PBEsol on HSE06 geometries run on beta-Ga₂O₃, Li–Zr complex (Li_Ga–Zr_Ga), charge 0, spin 1/2, on the Ga site with 4 O at a mean 1.84 Å and the Ga site with 6 O at a mean 2.00 Å, about C1 symmetry, nucleus: Ga with 4 O at 1.83 to 1.86 Å, 3.28 Å from the atom with the most spin (remark: the sign means little, as η is near 1) finished: ⁶⁹Ga quadrupolar coupling constant C_Q = 15.9 MHz
r²SCAN on HSE06 geometries run on wurtzite GaN [P63mc], Mg on Ga's site next to Mn on Ga's site, charge +1, spin 1, about Cs symmetry, nucleus: Ga with 4 N at 1.89 to 2.06 Å, 3.24 Å from the atom with the most spin, mean of 2 alike finished: ⁶⁹Ga quadrupolar coupling constant C_Q = 29.8 MHz, net spin within the atom's Voronoi cell = 0.008 electrons